Within PBEsol, a neutral Pb-on-Sn antisite (next to 6 Te) in Sn2PbSeTe2 [P3m1] (24-atom cell, from the pure elements) is found to have a defect formation energy of -0.12 eV. Within PET-OMAD-S (machine-learned potential), a neutral Nb vacancy (VNb) in NbSe2 (niobium diselenide) [P63/mmc, #194] (24-site supercell, μ_Nb at the Nb-rich limit) (remark: doubtful: it includes the strain energy of another functional's geometry) is found to have a defect formation energy of 4.60 eV. Within SevenNet-0 (machine-learned potential), a neutral N vacancy (VN) in HfN (hafnium mononitride) [P63/mmc, #194] (36-site supercell, μ_Hf at the Hf-rich limit) is found to have a defect formation energy of -0.21 eV. A neutral Se vacancy (VSe) (site 3 of 4) in Bi3TeSe2 [P3m1, #156] (36 atoms per supercell, pure elements as reference) was studied in rev-vdW-DF2, where its defect formation energy equals 2.10 eV. A neutral Nb vacancy (VNb) in TiNbB4 [P-3m1, #164] (54 atoms per supercell, pure elements as reference) was studied in vdW-DF-cx (remark: doubtful: it includes the strain energy of another functional's geometry), where its defect formation energy equals 2.90 eV. A neutral Ta vacancy (VTa) in TaN (tantalum mononitride) [P-3m1, #164] (36-site supercell, μ_N at the N-rich limit) was studied in PBEsol, where its defect formation energy equals 0.48 eV. Within PET-MAD-S 1.6 (machine-learned potential), neutral Ir on the Au site (IrAu) in IrAuAg2 [Pmm2, #25] (32 atoms per supercell, pure elements as reference) is found to have a defect formation energy of 0.54 eV. Neutral interstitial Li (Li_i) in LiAgSe [P21, #4] (24 atoms per supercell, pure elements as reference) was studied in WC (remark: doubtful: it includes the strain energy of another functional's geometry), where its defect formation energy equals -0.15 eV.